Compound & Symmetry & System & Method & Remark & Result \\
\hline
Mg4SnSiO8 & F-43m & P substituting for O (next to 1 Si), 12.5% P & PBE & doubtful & calculated max. energy gap near E$_{F}$ 0.257 eV \\
rhombohedral ordered Hf$_{0.5}$Zr$_{0.5}$NI & R3m & - & PBEsol & - & calculated max. energy gap near E$_{F}$ 0.685 eV; calculated energy gap between occupied and unoccupied states 0.685 eV \\
hexagonal indium(II) telluride & P-6m2 & freestanding sheet, 1 monolayer & LDA (VWN) & - & CBM effective mass 0.13 m_e \\
orthorhombic ordered Ge$_{0.5}$Si$_{0.5}$O$_{2}$ & C222$_{1}$ & V$_{\mathrm{O}}^{×}$ defect (site 1 of 2), 24-atom supercell & PBE & - & average outward displacement of the defect's nearest neighbors -0.286 Å; largest host-atom relaxation distance 0.487 Å \\
rhombohedral ordered Rb$_{0.5}$K$_{0.5}$Cl & R-3m & (11-20) surface, thickness t = 4.5 Å & PBE0@PBE & - & valence band maximum below the vacuum level 7.41 eV \\
rhombohedral Ta$_{2}$Mo$_{2}$O$_{11}$ & R-3m & freestanding sheet, 2-layer & HSE06@PBE & - & EA 5.39 eV \\
Cs2LiCoF6 & R-3m & - & PBEsol & - & volume 15.5 Å3/atom \\
orthorhombic magnesium silicon diphosphide & Pna2$_{1}$ & (010) surface, thickness t = 8.1 Å & PBEsol & - & average distance from each atom to its closest neighbor 2.272 Å; extent of the slab's atomic coordinates along the surface normal 6.892 Å; shortest interatomic distance d$_{min}$ 2.122 Å \\
MoSeTe & P-6m2 & - & HSE03 & - & calculated max. energy gap near E$_{F}$ 0.842 eV; calculated energy gap between occupied and unoccupied states 0.842 eV \\
orthorhombic SrZrPd$_{4}$Ga$_{4}$ & Cmm2 & Ag$_{\mathrm{Pd}}$ defect (site 2 of 3), 1 out of 12 & PET-OMat-S (machine-learned potential) & - & ΔE$_{sub}$ 1.14 eV \\
trigonal ordered Ga$_{0.5}$Al$_{0.5}$P$_{0.5}$Sb$_{0.5}$ & P3m1 & - & PBEsol & - & minimum optical phonon frequency ω$_{min}$ at the Γ point (imaginary modes negative) 51.95 1/cm \\
rhombohedral BeGePAs & R3m & (11-20) surface, thickness t = 7.6 Å & LDA & - & EA 5.03 eV \\
alpha-TiCl3 & R-3 & sheet, 1 layer & r2SCAN+rVV10 & - & valence band maximum below the vacuum level 5.57 eV \\
SbNbO4 & Pna21 & neutral Nb interstitial, 48-atom cell & r²SCAN & - & total spin magnetic moment of the cell 1 μ_B \\
triclinic YInAl$_{6}$O$_{12}$ & P1 & - & r²SCAN & - & energy of mixing ΔE$_{mix}$ (reference states: InAl$_{3}$O$_{6}$ and YAl$_{3}$O$_{6}$, both in space group Cm) -0.361 meV per atom \\
orthorhombic Ga$_{2}$AlNP$_{2}$ & Imm2 & (100) surface, thickness t = 7.3 Å & PBE0@PBE & - & calculated E$_{g}$^dir 1.919 eV \\